Calculated properties

Task: estimate the r2SCAN meta-GGA result for the interface between Ni₅Ga₃ and F-terminated diamond(001).
Answer: interfacial energy per unit area (γ_int) -2.65 J m-2

Q: What does r2SCAN+rVV10 give for CuPd(110) on a carbon(0001) (graphite structure) substrate (remark: this method failed its lab check)?
A: The ideal work of separation is 0.57 J m-2, the work of adhesion (limited to the metal's work of cohesion) is 0.57 J m-2 and the equilibrium wetting angle θeq is 135 °.

Q: What does r2SCAN meta-GGA give for Mg in place of Ga at the interface of Pt(001) on GaN(0001) (1.42×10¹⁴ per cm²) (remark: a lone dopant may differ; an idealized interface; this method failed its lab check on Si and Ge)?
A: The ΔSBH for electrons (doped − undoped) is 0.23 eV.

Task: estimate the r2SCAN+rVV10 result for CoPt(100) [P4/mmm] grown on hafnium oxide (100) [P4₂/nmc] (remark: this method failed a lab check: work of separation).
Answer: ideal work of separation 2.19 J m-2

Q: What does r2SCAN+rVV10 give for P-4m2 CdZnTe2(100) [zincblende (110)] on F-43m ZnSe(110)?
A: The ideal work of separation is 0.17 J m-2, the minimum atom–atom distance between film and substrate is 2.73 Å and the interfacial dipole energy is -0.21 eV.

Q: What does r2SCAN+rVV10 give for Ta₂Se₃(10-1) [P2₁/m] grown on CsHgF₃(100) [Pm-3m]?
A: The minimum atom–atom distance between film and substrate is 2.04 Å and the interfacial dipole energy is -0.22 eV.

Task: estimate the r2SCAN+rVV10 with HSE06 band edges result for aluminum phosphide (110) [F-43m]/copper gallium sulfide (110) [I-42d], lattice match 4 (remark: this method missed its lab check).
Answer: valence band discontinuity ΔEv (positive if higher in the film) -0.09 eV and conduction band discontinuity ΔEc (positive if higher in the film) 0.00 eV

Task: estimate the HSE06+SOC result for the In₀.₀₆₂₅Al₀.₃₁₂₅Ga₀.₆₂₅N–AlₓGa₁₋ₓN (x = 0.125) heterointerface grown on GaN(0001) (remark: this method failed a lab check: barrier for holes).
Answer: valence band discontinuity ΔEv (positive if higher in the first layer) 0.032 eV

Task: estimate the r2SCAN+rVV10 result for Cu(001) on Si3N4(0001) (β-silicon nitride structure) (remark: this method failed its lab check).
Answer: ideal work of separation 1.43 J m-2, work of adhesion (limited to the metal's work of cohesion) 1.43 J m-2 and equilibrium wetting angle θeq 107 °

Task: estimate the r2SCAN with HSE06 band edges result for the a-SiO₂/Lu₃Ru interface (remark: a learned potential made the glass; doubtful).
Answer: p-type SBH 5.935 eV

Q: What does r2SCAN+rVV10 with HSE06 band edges give for Pnma PtSi(100) on Cmc21 Al4CO4(010) (remark: this method failed a lab check: a barrier's change between two metals on one substrate)?
A: The n-type SBH is 1.85 eV and the p-type SBH is 3.36 eV.

Q: What does r2SCAN+rVV10 give for actinium(100) [Fm-3m] grown on barium oxide (100) [Fm-3m] (remark: this method failed a lab check: work of separation)?
A: The ideal work of separation is 1.08 J m-2.

Q: What does r2SCAN with HSE06 band edges give for the a-ZrO₂/largely disordered Re₃Pb interface, interfacial oxygen 2 nm⁻² (remark: a learned potential made the glass; doubtful)?
A: The p-type SBH is 3.422 eV.

Task: estimate the a dielectric-dependent hybrid+SOC result for the CaₓPb₁₋ₓZrO₃ (x = 0.5)–Ba₀.₅Sr₀.₅Zr₀.₇₅Hf₀.₂₅O₃ heterointerface grown on Ba₀.₅Sr₀.₅Zr₀.₇₅Hf₀.₂₅O₃(001) (remark: this method failed a lab check: barrier for electrons).
Answer: conduction band discontinuity ΔEc (positive if higher in the second layer) -0.041 eV

Task: estimate the r2SCAN+rVV10 with HSE06 band edges result for I-42d CuGaTe2(110) on I-42d CuInSe2(110).
Answer: valence band discontinuity ΔEv (positive if higher in the film) 0.50 eV

Task: estimate the r2SCAN+rVV10 with HSE06 band edges result for zinc germanium phosphide (101) [I-42d]/zinc silicon arsenide (101) [I-42d], lattice match 2 (remark: not checked against measurements).
Answer: valence band discontinuity ΔEv (positive if higher in the film) -0.28 eV and conduction band discontinuity ΔEc (positive if higher in the film) -0.11 eV

Task: estimate the r2SCAN meta-GGA result for the a-HfO₂/In₃Cr interface (remark: a learned potential made the glass; this method failed a lab check: effective work function on HfO₂).
Answer: WF_eff 3.820 eV

Q: What does r2SCAN+rVV10 give for titanium nitride (100) [Fm-3m] grown on nickel disilicide (110) [Fm-3m]?
A: The ideal work of separation is 1.50 J m-2, the minimum atom–atom distance between film and substrate is 2.72 Å and the ΔΦ (film relative to the substrate) is -1.83 eV.

Q: What does HSE06+SOC give for GaAs/In0.1875Al0.8125P on GaAs(110)?
A: The conduction band discontinuity ΔEc (positive if higher in the second layer) is -0.015 eV, the valence band discontinuity ΔEv (positive if higher in the first layer) is 0.855 eV, the calculated band gap of the first layer is 1.304 eV and the calculated band gap of the second layer is 2.145 eV.

Task: estimate the HSE06 hybrid DFT result for cadmium germanium arsenide (101) [I-42d]/zinc tin arsenide (101) [I-42d], lattice match 2 (remark: not checked against measurements).
Answer: valence band discontinuity ΔEv (positive if higher in the film) -0.01 eV and conduction band discontinuity ΔEc (positive if higher in the film) -0.22 eV

Task: estimate the r2SCAN with hybrid band edges result for an a-Ta₀.₆Ti₀.₄O₁.₆₇N₀.₄₂/gallium nitride stack (remark: a learned potential made the glass).
Answer: valence band offset (VBO, barrier for holes from the semiconductor into the insulator) 0.261 eV

Q: What does r2SCAN+rVV10 give for zirconia(111) [Fm-3m] grown on calcium stannate (01-12) [R-3]?
A: The ideal work of separation is 1.49 J m-2, the minimum atom–atom distance between film and substrate is 2.00 Å and the interfacial dipole energy is 0.74 eV.

Task: estimate the r2SCAN+rVV10 with HSE06 band edges result for carbon(0001) [P6₃/mmc] on top of magnesium oxide (100) [Fm-3m] (remark: this method failed a lab check: a barrier's change between two metals on one substrate).
Answer: n-type SBH 5.02 eV and p-type SBH 1.68 eV

Task: estimate the r2SCAN meta-GGA result for the interface between Au₃Cu and indium arsenide (110).
Answer: interfacial energy per unit area (γ_int) 0.50 J m-2